stannite Cu2CdSnSe4 (I-42m), -2.4% biaxial strain in the (001) plane; PBE+D3(BJ); strain energy: 5.458 meV/atom; direction-averaged in-plane stress σip (positive for tension): -1.495 GPa
Ni3AgIn6 (P3m1), -3.6% biaxial strain in the (11-20) plane; PBEsol (remark: doubtful); strain energy: 29.98 meV/atom